DFT results

When a Ga atom (with a share of the trapped electrons; neighbours O at 1.92, 1.94 and 1.96 Å; nearest metal In at 2.70 Å; 2.84 Å from the defect) at an O vacancy holding one H (charge -1; as H on metal; the missing O was bonded to 1 In and 2 Ga; nearest metals Ga at 1.8 Å, In at 2.4 Å, Ga at 2.8 Å, In at 3.4 Å and Ga at 3.5 Å) in a-In–Ga–Zn–O with cation ratio In:Ga:Zn = 3:2:1 is calculated with r2SCAN (remark: such values missed their lab check; a learned potential made the glass; it may ionize in a larger cell; metals trap two of the electrons, and in HSE06 such forms are almost never as stable as charge +1), the quadrupole interaction constant C_Q of the ⁷¹Ga nucleus is -18.7 MHz and the electric field gradient asymmetry parameter is 0.88. When SiCl3N(C(CH3)(NCH3))(CH3)* → Me-amd* + SiCl3* on the Co/Si-terminated CoSi2(110) surface (Me-amd: N,N'-dimethylacetamidinate) is calculated with RPBE//rev-vdW-DF2 (remark: a lower, chelated state may have been missed; the saddle is mainly another motion than the bond's breaking; the reactant is unbound in this method, so this means little), the activation barrier relative to the adsorbed reactant is 1.63 eV. We ran r2SCAN+rVV10 on the etch step *TiF + *O + HF(g) + H2O(g) → *TiF-F + *O-H + H2O(g), where F is shared with Ti (HF splitting its H-F bond over TiF and O, with H2O as the proton's relay) on fluorinated anatase TiO2(101) surface with terminal and bridging F densities of 5.2 and 5.2 nm⁻² (at a site with one Ti that starts bonded to O at 1.86, O at 1.93, O at 1.93, O at 1.96, O at 2.00 and F at 1.98 Å, 1.16 nm² cell) (remark: not checked against measurements) and found that its total adsorption energy of the two co-adsorbed reactants (negative for exothermic adsorption) is -0.78 eV and its ΔE_rxn with reactants and products at infinite separation is 0.39 eV. When an MFM capacitor at V = 0 (film: Pca21 HfO2 (001), both electrodes: TaN (111) with N termination) (film thickness 8 cation planes, misfit strain taken up by rock-salt TaN, sharp interfaces, no domain walls, P measured from cubic fluorite) is calculated with PBEsol with a finer k-mesh on r2SCAN+rVV10 geometries (remark: the same calculation in HSE06 missed its lab check; an electrode reconstructed), the n-type SBH (polarization away from the interface) is 1.32 eV, the n-type Schottky barrier with polarisation pointing towards the interface is 3.24 eV and the hole injection barrier at the electrode to which the polarization points is 1.25 eV. When an O vacancy with added H near the interface of SiO2 on relaxed Si0.5Ge0.5(001) (0.0 Å into the amorphous SiO2 from interface 1) is calculated with HISS (remark: one site in one model; a metastable level in HSE06; the same calculation in HSE06 missed its lab check), the thermodynamic charge transition level ε(+1/0) referenced to the Si0.5Ge0.5 valence band maximum is 0.72 eV and the thermodynamic charge transition level ε(0/-1) referenced to the Si0.5Ge0.5 valence band maximum is 0.48 eV. We ran RPBE//r2SCAN+rVV10 on the etch step Br2(g) → Br (on 1 O) + Br (on 2 In) (Br2 breaking its Br-Br bond) on bare C-type (bixbyite) In2O3(111) (computational cell spanning 1.78 nm² in the surface plane) (remark: not checked against measurements; a barrierless path may exist; a lower path may exist) and found that its E(TS) − E(adsorbed reactants) is 0.32 eV, its transition-state energy relative to the separated reactants is 0.29 eV and its reverse barrier is 0.81 eV. We ran r2SCAN+rVV10 on the 8-cation-layer free-standing (100) slab of NaCl-type GaN (Fm-3m) (2×2 supercell, 2 H2O adsorbed on each surface per 36 Å² cell) (remark: not checked against measurements; it may have no barrier to the lower form; only metastable) and found that its magnitude of the in-plane cation–anion polar displacement at the film center is 0.031 Å and its out-of-plane polar displacement of cations relative to anions at the film centre (magnitude) is 0.000 Å. We ran HSE06 on Re on Zn's site in MgZn3Se4 (P-43m) (an ordered alloy) and found that its ZPL (e⁻ capture at q = +2) is 1.92 eV, its dFC (electron capture, initial charge state +2) is 0.25 eV, its mean phonon energy Eph for capture of an electron by the +2 charge state is 28 meV, its lower bound on the HR factor for electron capture at charge +2 is 9.2, its classical barrier height Eb for radiationless electron capture at defect charge +2 is 2.74 eV and its emission maximum assuming radiative electron capture by a center of charge +2 is 1.67 eV.